First-principles data

formation of [Zn(C<sub>2</sub>H<sub>7</sub>NO)(H<sub>2</sub>O)<sub>4</sub>]²⁺ from [Zn(H<sub>2</sub>O)<sub>6</sub>]²⁺ and C<sub>2</sub>H<sub>7</sub>NO with release of 2 H<sub>2</sub>O in aqueous solution, ligand, in any protonation state: ethanolamine by r²SCAN-D4/SMD//B3LYP-D4 with no outer waters (remark: the same calculation in ωB97M-V/SMD missed its lab check; the method's mean absolute error on like measurements is 8.8 log units) → log K for binding at 25 °C 6.3
surface decomposition of Al(CH<sub>3</sub>)* to Al* + CH<sub>3</sub>* on the mixed Al/Ir termination of IrAl(110) by harmonic transition-state theory on optB88-vdW//rev-vdW-DF2 (remark: the same calculation in rev-vdW-DF2 missed its lab check on barriers; the barrier may be too low, as DFT didn't follow the whole path) → log10(k<sub>f</sub>/s⁻¹) at 200 °C -5.1, log10(k<sub>f</sub>/s⁻¹) at 300 °C -2.0, log10(k<sub>f</sub>/s⁻¹) at 400 °C 0.1, log10 of the reverse rate coefficient in s⁻¹ per surface site at 300 °C, for unit coverages of the reacting species 6.2
HF<sub>2</sub>⁻-mediated cleavage of the Si-O bond of Si(OH)<sub>3</sub>-OH in water, microsolvated by 3 extra waters, 1 mol/L etchant, associative route by DLPNO-CCSD(T)/CBS//B3LYP-D4 plus ωB97M-V/SMD solvation (remark: this method missed its lab check) → activation free energy at 25 °C (largest rise from the reactants or any earlier minimum) 57.1 kJ/mol, log10 of the pseudo-first-order Eyring rate constant per bond in s⁻¹ at 25 °C and 1 mol/L etchant 2.8
zincblende Si<sub>0.5</sub>Ge<sub>0.5</sub> (F-43m, cubic), F<sub>i</sub> defect, ordered-alloy cell, N↑ − N↓ equivalent to 0 μB with defect charge +1 and 1 μB with defect charge 0 by DFT-HSE06 (remark: the same atoms are lower as another defect; one charge is never the lowest (negative U); from an extrapolated curve; such barriers missed their lab check, and real ones can be far lower) → height of the crossing point above the initial-state minimum in the configuration coordinate diagram, electron capture at q = +1 0.00 eV, Marcus-theory energy barrier to electron capture, initial charge +1 0.00 eV, ΔE<sub>b</sub> for h⁺ capture (Marcus), initial charge state 0 0.31 eV
bare tetragonal W2N(001), of the β-Mo2N type, reaction H2 → H* + H* (with one H going to the surface's N), at a gas pressure of 10 Pa, in a 1.46 nm² simulation cell by transition-state theory on optB88-vdW//r²SCAN+rVV10 (remark: r2SCAN+rVV10 missed its lab check on barriers; its electronic state is in doubt; the adsorbed molecule has a nearly broken bond; the product can fall back, so it assumes a further step that takes 1 s; the slab has a lower form; with estimated vibrations) → log10 of the site-normalized net reaction rate in s⁻¹ at 150 °C, with competing channels neglected -8.0, log10 of the site-normalized net reaction rate in s⁻¹ at 250 °C, with competing channels neglected -8.5, log10 of the site-normalized net reaction rate in s⁻¹ at 350 °C, with competing channels neglected -8.8, log10 of the site-normalized net reaction rate in s⁻¹ at 450 °C, with competing channels neglected -9.0
low-density a-InGaZnO<sub>4</sub> (ρ = 4.75 g/cm³), In atom (bonded to 5 O; 3.33 Å from the defect) at interstitial H (charge -1; as a hydroxyl; nearest metals Ga at 2.5 Å, Zn at 2.5 Å, Ga at 2.9 Å, Zn at 2.9 Å and Zn at 3.2 Å) by LAK on r²SCAN geometries (remark: such values missed their lab check, which had only other elements; a learned potential made the glass; metals trap two of the electrons, and in HSE06 such forms are almost never as stable as charge +1; includes a lasting rearrangement of the glass) → QCC C_Q for In-115 361 MHz
reaction Ta(CH<sub>3</sub>)F<sub>4</sub>* + H* → TaF<sub>4</sub>* + CH<sub>4</sub>* on Al-terminated Al<sub>3</sub>Ta(110) by RPBE//rev-vdW-DF2 (remark: a lower minimum lies just before the saddle) → E<sub>a</sub> relative to separately adsorbed reactants 0.28 eV
gas-phase electron–SFBr collision process yielding the SBr⁺ fragment ion, a neutral F atom and 2 free electrons by PBE0-D3(BJ)//ωB97X-D3(BJ) (remark: not checked against measurements) → reaction threshold energy from thermochemistry at 0 K 12.66 eV
Ti–Os pair (neutral atoms, isolated), lowest state found, head-on (180° c.m. scattering), c.m. energies by scalar-relativistic LDA (remark: not checked against measurements) → r<sub>min</sub>(E = 300 eV) 0.837 Å, r<sub>min</sub>(E = 1000 eV) 0.627 Å, r<sub>min</sub>(E = 3000 eV) 0.4491 Å
monoclinic HfO<sub>2</sub>(-111) hydroxylated to 2.3 bridged and 2.3 terminal OH groups/nm², C atom (in C4H11HfN2; bonded to 2 H, N and Hf) of the adsorbed product of the step O-Hf(NMe2)3* → O-Hf(NMe2)(NMeCH2)* + HNMe2 (earlier: Hf(NMe2)4 binds at O-H and loses NMe2 as HNMe2), θ = 0.76 nm⁻² by r²SCAN on r²SCAN+rVV10 geometries (remark: the product may have lower forms) → ground-state Bader charge of C -0.16 e, Bader atomic charge q(C) in the core-hole final state, hole charge counted -0.88 e, adsorbate Bader electron gain in the core-hole state (overstates charge transfer) 0.24
amorphous Al<sub>2</sub>O<sub>3</sub> surface with an OH density of 7.2 nm⁻², reaction O-[C3H9Si]* + GaMe3 → O-GaMe2* + [C3H9Si]Me (GaMe3 = trimethylgallium) at a full inhibitor layer of (dimethylamino)trimethylsilane (bound by SiMe3(NMe2) + H* → SiC3H9* + C2H7N; 2.7 per nm²), less one molecule per cell,, 1.11 nm² supercell by optB88-vdW//r²SCAN+rVV10 (remark: not checked against measurements; an unconfirmed saddle; one patch of a glass that a learned potential made; the slab has a lower form) → transition-state energy relative to the separated reactants 0.94 eV, E<sub>a</sub> from the adsorbed state 2.26 eV
gas-phase reaction CH3CH(CH3)NC(CH3)NC(CH3)CH3 → CH3C(CH3)NC(CH3)NH + CH3CHCH2 by r²SCAN-D4//PBE0-D3(BJ) (remark: the same calculation in ωB97M-V missed its lab check on main-group barriers) → enthalpy of activation at 298 K for a single step 245.1 kJ/mol